With HSE06, we obtain for VOF in Ama2 a magnitude of the largest V magnetic moment within atomic spheres of 1.52 Bohr magnetons.